First-principles data

Crystal	Space group	Functional	Average distance from Ta to its 6 nearest neighbors [Å]
Y2TaNbO8	C222	PBE	2.013
triclinic TaNb3O10	P1, #1	PBEsol	1.998
YScTa2O8	P2	PBEsol	2.007